## GaLaPd (P-6m2), neutral Vac$_\text{La}$ center, 36 atoms/cell
DFT-r2SCAN results
mean outward shift of the defect site's first shell of neighbours: -0.036 Å
largest shift of a host atom: 0.234 Å

## Ca2LaInSe4 (P2/m)
MS1 results
volume: 29.0 Å³ per atom

## Pd$_{3}$Se$_{4}$ (C2/m)
DFT-HSE06 results
density of states within about 0.2 eV of the Fermi level: 0.348 states/eV per atom

## BiCuZn, 2D sheet
MS-PBEl results
work function: 3.92 eV

## Ti4P3 (I-43d), neutral P-on-Ti antisite, 28-atom cell
PBEsol+DMFT results
largest lasting moment of a d shell in the paramagnet: 0.117 μB
largest instantaneous moment of a d shell: 1.632 μB

## CeLi$_{3}$Sb$_{2}$ (P-3m1), Mg$_\text{Li}$ center (7-fold site), 1 of 27 replaced
DFT-PBEsol results
lattice constant a: 4.544 Å
lattice constant c: 7.258 Å
mean distance from the doped site to its 7 nearest neighbours: 2.881 Å
change in volume per atom: 0.508 %

## (001)-oriented HfIn$_{2}$O$_{5}$ surface (Cmcm), 16.1-Å-thick slab
vdW-DF-cx results
remark: doubtful: it includes the strain energy of another functional's geometry
surface energy: 1.24 J/m²

## Fe$_{12}$Hf$_{2}$P$_{7}$ (P-6), Ta$_\text{Hf}$ center (18-fold site), 1 of 4 replaced
BEEF-vdW results
density of states within about 0.4 eV of the Fermi level: 0.752 states/eV per atom
spin polarisation near the Fermi level: 6.72 %
net spin moment of the cell: 2.671 μB
largest spin moment on one atom: 0.948 μB

## (11-20)-oriented C$_{2}$N$_{2}$TaTi$_{3}$ surface (R-3m), 7.6-Å-thick slab
DFT-PBEsol results
surface energy: 3.39 J/m²

## In2PAs (Pmc21)
DFT-r2SCAN results
computed band gap: 0.59 eV

## LaPdSb$_{2}$, (100) surface slab, ca. 9 Å thick, outermost antimony exchanged for tin
DFT-PBEsol results
computed band gap: 0.00 eV

## (010)-oriented Hg$_{3}$STe$_{2}$ surface (Imm2), 20.1-Å-thick slab
r2SCAN+rVV10 results
ionization energy: 5.09 eV

## Fe$_{3}$Sb$_{2}$Ti$_{2}$ (R3m), Bi$_\text{Sb}$ center (13-fold site), 1 of 8 replaced
r2SCAN+rVV10 results
computed widest gap near the Fermi level: 0.850 eV
computed gap between filled and empty levels: 0.850 eV

## AlFeO$_{6}$Sr$_{2}$ (P4/mmm), Si$_\text{Al}$ center, 1 of 4 replaced
DFT-PBEsol results
remark: doubtful
density of states within about 0.4 eV of the Fermi level: 0.266 states/eV per atom
spin polarisation near the Fermi level: -7.02 %
net spin moment of the cell: 13.37 μB

## (0001)-oriented Ba$_{3}$C$_{3}$IrN$_{3}$ surface (P6$_{3}$/m), 11.4-Å-thick slab
DFT-PBEsol results
remark: doubtful: the gap is so narrow that the bands may be crossed or inverted
computed band gap: 0.13 eV

## RhPt2Zn3 (P4/mmm)
DFT-PBEsol results
computed band gap: 0.00 eV

## H$_{3}$Li$_{3}$N$_{2}$ (Pm), O$_\text{N}$ center (4-fold site), 1 of 8 replaced
DFT-HSE06 results
computed widest gap near the Fermi level: 1.964 eV
computed gap between filled and empty levels: 0.000 eV

## cubic SZn
PET-OMAD-S (machine-learned potential) results
shear modulus (Hill average): 33.28 GPa
Young's modulus (Hill average): 87.09 GPa
elastic constant C11: 102.4 GPa
elastic constant C12: 62.42 GPa
elastic constant C44: 46.85 GPa
Poisson's ratio (Hill average): 0.308
measured: shear modulus 33 GPa (cubic, 293 K, polycrystal average from single-crystal data), Young's modulus 74.5 GPa (Cleartran), C11 104.6 GPa (cubic, 293 K), C12 65 GPa (sphalerite, single crystal, 298 K), C44 45.58 GPa (zincblende), Poisson's ratio 0.32 (polycrystal, 293 K, multispectral grade)

## Cd4HgSe5 (I-4m2), (100) surface, 8.6 Å film
r2SCAN+D3(BJ) results
electron affinity: 4.38 eV

## BaMg7Al5 (Cm)
DFT-r2SCAN results
density of states within about 0.4 eV of the Fermi level: 0.379 states/eV per atom

## α-O$_{4}$SiZn$_{2}$
DFT-r2SCAN results
lattice constant a: 13.94 Å
lattice constant c: 9.288 Å
density: 4.259 g/cm³
mean distance to the nearest neighbour: 1.720 Å
mean distance from Si to its 4 nearest neighbours: 1.634 Å
measured: a = 13.93, c = 9.31 Å (willemite), density 4 g/cm³ (willemite)

## Ti8C3N2 (C2/m), neutral Ti vacancy (next to 2 C and 1 N), 26-atom cell, from the pure elements
PET-MAD-S 1.6 (machine-learned potential) results
formation energy: 4.17 eV

## GaIn$_{6}$Se$_{3}$Te$_{4}$ (Cm), S$_\text{Se}$ center (site 3 of 3), 1 of 9 replaced
DFT-HSE06 results
density of states within about 0.4 eV of the Fermi level: 0.303 states/eV per atom

## AgIn8 (I4/mmm), (101) surface, 8.2 Å film
r2SCAN+SOC results
computed band gap: 0.00 eV